{"compound": "PbGeO3", "space_group": "Pm-3m", "experimental value": "PbGeO3 (phase not stated): optical gap 3.94 eV (powder, nanostructure, flower-like microstructures of nanorods 100-300 nm wide, optical absorption edge)", "method": "SCAN", "remark": "doubtful: the gap is so narrow that the bands may be crossed or inverted", "computed band gap [eV]": 0.14}
{"compound": "monoclinic Pt2PdNiSi4", "space_group": "No. 6", "system": "-2% isotropic strain within the (100) plane", "method": "GGA-PBEsol", "D(E) averaged from about 0.2 eV below to about 0.2 eV above E_F [states/eV per atom]": 0.259, "strain energy per atom [meV/atom]": 9.936, "average in-plane stress (tensile positive) [GPa]": -5.583}
{"compound": "SnPt2S6", "system": "sheet, on the lattice of SnPt2Se6", "method": "GGA-PBE", "computed minimum direct band gap [eV]": 1.628}
{"compound": "orthorhombic VSiCSn", "space_group": "No. 25", "method": "GGA-PBEsol", "remark": "not the ground state; doubtful", "density [g/cm^3]": 5.536, "mean nearest-neighbour distance [angstrom]": 2.101, "cell parameter a [angstrom]": 2.950, "lattice parameter b [angstrom]": 3.033, "unit cell dimension c [angstrom]": 7.033, "average distance from the V site to its 4 nearest neighbors [angstrom]": 2.655}
{"compound": "HfSn3S7Se", "space_group": "Pm", "method": "SevenNet-0+D3(BJ) (machine-learned potential)", "remark": "without LO-TO splitting", "highest phonon wavenumber at q = 0 (without LO–TO splitting) [cm^-1]": 304}
{"compound": "tetragonal Gd2Os3Ga8Al2", "space_group": "No. 127", "method": "PBE+U", "atomic volume [Å³ per atom]": 17.3}
{"compound": "cubic double perovskite Ba2YNbO6", "method": "GGA-PBE", "VRH Poisson's ratio": 0.257, "speed of sound (longitudinal, polycrystalline) [km/s]": 6.353, "transverse sound velocity v_t of the polycrystalline aggregate [km/s]": 3.632, "elastic Debye temperature θ_D [K]": 482.3}
{"compound": "Nb2AsP", "space_group": "Pc", "system": "-1% uniaxial strain along [100]", "method": "r2SCAN meta-GGA", "computed band gap [eV]": 0.00}
{"compound": "BaZrPb2O7", "space_group": "Imma", "method": "SevenNet-l3i5+D3(BJ) (machine-learned potential)", "remark": "without LO-TO splitting", "highest phonon wavenumber at q = 0 (without LO–TO splitting) [cm^-1]": 701}
{"compound": "trigonal Sc3In2AlN6", "space_group": "No. 156", "method": "PET-MAD-S 1.6 (machine-learned potential)", "remark": "without LO-TO splitting", "highest phonon wavenumber at q = 0 (without LO–TO splitting) [cm^-1]": 732}
{"compound": "hexagonal MoBiF", "space_group": "No. 187", "system": "fixed MoSbF cell", "method": "r2SCAN meta-GGA", "D(E) averaged from about 0.2 eV below to about 0.2 eV above E_F [states/eV per atom]": 0.736, "DOS spin polarization near E_F [%]": 51.06, "largest local magnetic moment (spin contribution) [Bohr magnetons]": 1.847}
{"compound": "rhombohedral Ba2BiSbO6", "method": "GGA-PBE", "remark": "doubtful: the cell is unstable against strain in DFT", "compression modulus [GPa]": 120}
{"compound": "hexagonal Pt2Ga", "space_group": "No. 189", "method": "rSCAN", "D(E) averaged from about 0.2 eV below to about 0.2 eV above E_F [states/eV per atom]": 0.448}
{"compound": "hexagonal close-packed Ni", "system": "pressure: 4.5 GPa", "experimental value": "Ni (fcc, Fm-3m) at ambient pressure: saturation moment per atom 0.61 μB", "method": "DFT-LDA", "net magnetization [μB per atom]": 0.60}
{"compound": "cubic AgTaO3", "space_group": "No. 221", "method": "AM05", "conduction-band effective mass [m0]": 0.34}
{"compound": "LiNbF6", "space_group": "R-3", "method": "GGA-PBEsol", "atomic volume [Å³ per atom]": 14.9}
{"compound": "monoclinic Mg2CdZnO4", "space_group": "No. 6", "system": "+2% isotropic strain within the (001) plane", "method": "GGA-PBE", "computed minimum direct band gap [eV]": 1.204}
{"compound": "monoclinic Sn5GeSi2", "space_group": "No. 8", "method": "r2SCAN+D3(BJ)", "D(E) averaged from about 0.2 eV below to about 0.2 eV above E_F [states/eV per atom]": 0.012}
{"compound": "monoclinic CdHgZn2S4", "space_group": "No. 8", "system": "-2.4% isotropic strain within the (010) plane", "method": "Stillinger-Weber (force field)", "strain energy per atom [meV/atom]": 11.86, "average in-plane stress (tensile positive) [GPa]": -3.619}
{"compound": "cubic MgAgZnPb", "space_group": "No. 216", "method": "optB88-vdW", "D(E) averaged from about 0.2 eV below to about 0.2 eV above E_F [states/eV per atom]": 0.469, "average Fermi velocity [10⁵ m/s]": 10.71}
{"compound": "tetragonal MgGeSi2N4", "space_group": "No. 82", "method": "DFT-LDA", "remark": "doubtful", "D(E) averaged from about 0.2 eV below to about 0.2 eV above E_F [states/eV per atom]": 0.054}
{"compound": "tetragonal In2GaSb3", "space_group": "No. 119", "method": "PET-OMAD-S (machine-learned potential)", "elastic constant C44 [GPa]": 29.79, "VRH Poisson's ratio": 0.285, "empirically predicted hardness H_V [GPa]": 3.338, "speed of sound (longitudinal, polycrystalline) [km/s]": 3.608, "transverse sound velocity v_t of the polycrystalline aggregate [km/s]": 1.977, "elastic Debye temperature θ_D [K]": 205.6}
{"compound": "orthorhombic Ni3Zn3Pb2", "space_group": "No. 25", "method": "vdW-DF-cx", "D(E) averaged from about 0.2 eV below to about 0.2 eV above E_F [states/eV per atom]": 0.563}
{"compound": "orthorhombic K2FeAlF7", "space_group": "No. 74", "method": "PBE+U", "formation energy [eV per atom]": -3.29}